{"compound": "clean TiN(100)", "system": "MoO2Cl2 adsorbed on a full inhibitor layer of isopropanol (bound by iPrOH → C3H7O* + ½ H2; 5.0 per nm²), less one molecule per cell,, lateral cell area: 1.78 nm²", "method": "optB88-vdW//r2SCAN+rVV10", "remark": "not checked against measurements; it binds more strongly between the inhibitors", "energy change on adsorption of the intact molecule (negative if bound) [eV]": -1.59}
{"compound": "bare amorphous HfO₂ surface", "system": "bis(ethylcyclopentadienyl)ruthenium adsorbed on a full inhibitor layer of aniline (bound by aniline → C6H6N* + H*; 1.7 per nm²), lateral cell area: 1.19 nm²", "method": "optB88-vdW//r2SCAN+rVV10", "remark": "not checked against measurements; crowded by its periodic images; one patch of a glass that a learned potential made", "energy change on adsorption of the intact molecule (negative if bound) [eV]": -1.21}